Q: What does DFT-r2SCAN give for a neutral Pt vacancy defect (VPt) (7-fold site) in monoclinic Al₂Pt₇Ca₃ (C2/m, No. 12) (36-atom cell)?
A: The DOS within ~0.4 eV of EF is 0.410 states/eV per atom.